First-principles data

According to r2SCAN+rVV10, Sc6CdTe2 (P-62m) has a density ρ of 5.16 g cm⁻³, an energy above the lowest-energy combination of other phases of 47 meV/atom, a crystal binding energy relative to isolated atoms of 4.18 eV atom⁻¹ and a total DOS at the Fermi energy of 0.99 per eV per atom.
At the r²SCAN level, YIrGa$_3$ (#221) shows a density ρ of 9.37 g cm⁻³, an energy above the lowest-energy combination of other phases of 42 meV/atom, a crystal binding energy relative to isolated atoms of 4.69 eV atom⁻¹ and a total DOS at the Fermi energy of 0.40 per eV per atom.